Computed values

HfZrO4 in #7, carbon–carbon complex (C_O–C_O), polar orthorhombic phase, alternating Hf and Zr (001) planes, charge state 0, at the O site coordinated by 2 Hf (2.12–2.24 Å) and 2 Zr (2.15–2.26 Å) and the O site coordinated by 2 Hf (2.13–2.25 Å) and 2 Zr (2.13–2.26 Å) by r2SCAN meta-GGA (remark: such values missed their lab check, which had only other elements) => initial-state Hf 4f BE shift vs. pristine bulk (one atom, 5.2 Å from defect center) -0.14 eV, initial-state Zr 3d BE shift vs. pristine bulk (one atom, 5.4 Å from defect center) 0.14 eV